- L21 ScCu2Ga: PBEsol + Boltzmann transport with electron-phonon scattering (remark: the same calculation in r2SCAN missed its lab check on Hall coefficients for a constant mean free path) normal Hall coefficient at 295 K (low field, negative for n-type conduction) 0.421 ×10⁻¹⁰ m³/C, Hall mobility limited by electron-phonon scattering at T = 295 K 2.4 cm²/Vs
- amorphous indium gallium zinc oxide with an atomic ratio of In:Ga:Zn = 1:2:1, In atom (neighbours O at 2.05, 2.13, 2.16, 2.26 and 2.37 Å; nearest metal Ga at 2.79 Å; 2.13 Å from the defect) at an O vacancy (charge +1; the missing O was bonded to 1 In, 1 Ga and 1 Zn; nearest metals Ga at 1.9 Å, In at 2.1 Å, Zn at 2.1 Å, Zn at 3.4 Å and Ga at 3.5 Å): HSE06 on r2SCAN geometries (remark: not checked against measurements; a learned potential made the glass; this method's Ga and In couplings were 30 to 70% too small in two measured radicals; the isotropic part lacks core polarization; this form is never the stable one in HSE06) Fermi contact term for ¹¹⁵In 1319 MHz, smallest-magnitude eigenvalue of the In-115 hyperfine matrix 1268 MHz, principal ¹¹⁵In hyperfine coupling constant of intermediate magnitude 1271 MHz, ¹¹⁵In hyperfine interaction along the principal axis of strongest coupling 1417 MHz
- bare amorphous Al2O3, reaction MoCl5 → MoCl4* + Cl*, 1.11 nm² cell, gas at 10 Pa: transition-state theory on HSE06-D3(BJ)//r2SCAN+rVV10 (remark: r2SCAN+rVV10 missed its lab check on sticking probabilities; an upper limit; no saddle was found; one patch of a glass that a learned potential made; the adsorbed molecule has a nearly broken bond) log10 of the site-normalised net rate (s⁻¹) at 150 °C, parallel reactions not considered 4.2, log10 of the site-normalised net rate (s⁻¹) at 250 °C, parallel reactions not considered 4.1, log10 of the site-normalised net rate (s⁻¹) at 350 °C, parallel reactions not considered 4.1, log10 of the site-normalised net rate (s⁻¹) at 450 °C, parallel reactions not considered 4.1
- pristine TiN(100), reaction MoCl5 → MoCl4* + Cl* at a full inhibitor layer of butylphosphonic acid (bound by BuPO3H2 → PC4H10O3* + ½ H2; 5.6 per nm²), cell footprint 1.78 nm²: rev-vdW-DF2//r2SCAN+rVV10 (remark: not checked against measurements; a surface atom is drawn up, over an unknown barrier; from a constrained structure, not a true saddle) transition-state energy relative to the separated reactants 5.32 eV, change in transition-state energy due to the inhibitor (inhibited − uninhibited, most favorable site on each) 10.15 eV
- reaction MoO2I2* + Al* → MoO2I* + AlI* on the Mo(110) surface: harmonic transition-state theory on rev-vdW-DF2 (remark: this method missed its lab check on barriers) common logarithm of the rate constant of the forward reaction in s⁻¹ per site, at 200 °C and unit coverages 5.1, common logarithm of the rate constant of the forward reaction in s⁻¹ per site, at 300 °C and unit coverages 6.5, common logarithm of the rate constant of the forward reaction in s⁻¹ per site, at 400 °C and unit coverages 7.4
- zinc-blende GaAs (No. 216), v(Ga), charge 0, spin 3/2, about C3v symmetry, nucleus: As with 3 Ga at 2.45 to 2.46 Å, 3.85 Å from the atom with the most spin, mean of 3 alike: r2SCAN on HSE06 geometries (remark: the isotropic part lacks core polarization; in a test radical the isotropic part was over 25% off the all-electron value) isotropic hyperfine coupling to arsenic-75 125 MHz, ⁷⁵As anisotropic HFCC (A∥ − A_iso)/2 38.3 MHz
- 6-atom molybdenum cluster on the (111) surface of copper, unreacted adsorbed state: GGA-PBEsol (remark: the same calculation in r2SCAN+rVV10 missed its lab check; a larger cell may hold a lower, longer shape; rests on an intact structure that is metastable against reacting with the surface) energy of the heaped or upright form less the flat-lying form 0.25 eV
- β-Si3N4(0001) with F and NH coverages of 6.0 and 6.0 nm⁻², respectively, reaction Si* + F* + H2(g) → SiH* + HF(g) at a top Si atom (originally bonded to 3 N and 1 F), simulation cell with a 1.50 nm² cross-section parallel to the surface: ωB97M-V//r2SCAN+rVV10 (remark: not checked against measurements) energy of reaction for ligand uptake 1.49 eV
- monolayer In2S3 in the α-In2Se3 structure, biaxial strain ε = +4%, uniform polarization switching, fixed cell: GGA-PBEsol (remark: not checked against measurements) switching barrier 81.47 meV per 5-atom cell
- Q³ α-cristobalite SiO2(101) surface (4.9 SiOH nm⁻²), band of the bend of OH bonded to In and Si (one mode per cell) at the reacting site after the step O-H* + InMe3 → O-InMe2* + CH4, cell covering 1.6 square nanometres: r2SCAN+rVV10 (remark: such values missed their lab check in r2SCAN+rVV10; the product may have lower forms) harmonic wavenumber 1083 cm⁻¹, harmonic freq. (deuterated, H → D) 815 cm⁻¹
- In-Ga-O in the amorphous phase (In:Ga at. ratio 1:5), Ga atom (bonded to 6 O at 1.85 to 2.31 Å), sample 2, generated by quenching, no defect introduced: r2SCAN meta-GGA (remark: such values missed their lab check; a learned potential made the glass) C_Q(⁷¹Ga) 27.2 MHz, quadrupolar asymmetry parameter ηQ 0.68
- amorphous indium gallium zinc oxide with an atomic ratio of In:Ga:Zn = 3:1:1, O atom (bonded to 1 In, 1 Ga and 2 Zn; 2.92 Å from the defect) at an O vacancy holding one H (charge +1; as H on metal; the missing O was bonded to 2 In and 1 Zn; nearest metals In at 1.8 Å, Zn at 1.9 Å, In at 2.1 Å, In at 3.3 Å and Zn at 3.4 Å): LAK on r2SCAN geometries (remark: such values missed their lab check; a learned potential made the glass; includes a lasting rearrangement of the glass) C_Q(¹⁷O) -3.24 MHz
- Si0.5Ge0.5(001)-(2×1) at the Si in-plane lattice parameter (ε = −2.0%), otherwise clean, reaction SiHCl2* → SiCl2* + H* (decomposition of an adsorbed fragment; the group's H moves to a surface Si atom that is three or more bonds from its site, and its Si atom bonds to a surface Ge atom that is two bonds from its site) at the two atoms of one dimer (Si-SiHCl2 and Si-H), cell cross-section 2.36 nm² parallel to the surface: r2SCAN+rVV10 (remark: not checked against measurements; one random arrangement of the alloy; the reference surface relaxed to a lower form) net energy change on reaction, ΔE -0.52 eV
- SiHCl2* dissociation to SiCl2* + H* at the (211) surface of rhodium: rev-vdW-DF2 (remark: not checked against measurements) reaction energy relative to isolated adsorbed species, without coadsorbate interactions -0.96 eV
- InGaZnO4 (amorphous, low density, 4.75 g/cm³), O atom (bonded to 1 In and 2 Ga at 1.83 to 2.11 Å), sample 7, generated by quenching, no defect introduced: LAK on r2SCAN geometries (remark: such values missed their lab check; a learned potential made the glass) C_Q(¹⁷O) 5.44 MHz
- gaseous RuMe(CO), name: carbonyl(methyl)ruthenium: ωB97M-V//ωB97X-D3(BJ) multiplicity of the electronic ground state 2
- c-Si, Ta(i), spin state with total moment 2 μB for defect charge +1 and 1 μB for defect charge 0: HISS (remark: the spin is unsure; such barriers missed their lab check, and real ones can be far lower) Marcus barrier for conduction-band electron capture by the +1 charge state 0.55 eV, Marcus hole-capture barrier, q = 0 1.73 eV
- clean Ge(001)-2×1, reaction BH3(g) → BH2* + H* (dissociative adsorption; BH2 goes to the Ge atom and H to the Sn atom) at neighbouring atoms of two dimers in one row (bare Ge and bare Sn), 2.56 nm² cell: HSE06-D3(BJ)//r2SCAN+rVV10 (remark: not checked against measurements) reactant adsorption energy (negative if bound) -1.45 eV, reaction energy from separated reactants to product -0.70 eV, reaction energy relative to the separated reactants, product at the best site found -1.23 eV
- fluorinated (10-10)-oriented wurtzite ZnO, fluorine areal density 11.9×10¹⁴ cm⁻², reaction Zn(THF)* + THF(g) → Zn(THF)2* at a top Zn atom (originally bonded to 4 F and 1 O), simulation cell with a 1.34 nm² cross-section parallel to the surface: RPBE//r2SCAN+rVV10 (remark: not checked against measurements; the surface is metastable, as it has a lower form) energy of reaction for ligand uptake -0.05 eV
- isolated neutral Ca–Pb atom pair, spin treatment: unrestricted, state: lowest found: scalar-relativistic r2SCAN N↑ − N↓ at 0.7 Å separation 4, N↑ − N↓ at 0.8 Å separation 4, N↑ − N↓ at 0.9 Å separation 2, N↑ − N↓ at 1 Å separation 2, N↑ − N↓ at 1.1 Å separation 0.00, N↑ − N↓ at 1.2 Å separation 0.00
- the reaction Ru(tmm)(CO)3* → Ru(CO)3* + tmm* on Ru(0001) precovered with 7.5 H per nm², 1.59 nm² cell, tmm: trimethylenemethane: r2SCAN+rVV10//rev-vdW-DF2 (remark: the same calculation in rev-vdW-DF2 missed its lab check on clean surfaces' barriers; DFT didn't follow the whole path) ETS relative to the gas-phase reactant -3.25 eV
- bare W(110) surface, C atom (bonded to H and 2 C, and to 2 W of the surface; one of 2 alike) of intact adsorbed thiophene, coverage 0.88 × 10¹⁴ cm⁻²: PBEsol ΔSCF on r2SCAN+rVV10 geometries (remark: its lab check passed, but had no case like this; at best metastable, as a reacted form is lower) C 1s BE (vs. EF, one-point calibration to experiment) 284.51 eV
- near-interfacial V_O defect with one F atom added, a-Al2O3 on a-InGaZnO4, 2.4 Å into the a-InGaZnO4 from interface 1: HSE06 hybrid DFT (remark: one site in one model; not checked against measurements) binding energy of F relative to a free F atom (positive if bound), charge state +1 before and after binding 5.96 eV
- gas-phase dissociative ionization e⁻ + InCl2(OPh) → InCl(OPh) + Cl⁺ + 2 e⁻: ωB97M-V//ωB97X-D3(BJ) (remark: not checked against measurements) 0 K thermochemical threshold energy 16.68 eV